First-principles data

Formula  System  Functional  Mean basal-plane Born effective charge of N (⊥ c) [e]  Mean Z*_∥(N), parallel to c [e]
wurtzite GaN co-doped with Ca (16.7% of cation sites) and Si (16.7% of cation sites)  (0001) growth plane, +2% biaxial strain, disorder represented by a single quasi-random Ga32Ca8Si8N48 supercell  r2SCAN+rVV10  -2.70  -2.76